{"compound": "IrTi", "space_group": "Cmmm", "system": "(001) plane strained biaxially by -1.5%", "method": "HSE06 hybrid DFT", "lowest optical phonon at the zone centre (negative if imaginary) [cm⁻¹]": 109.9}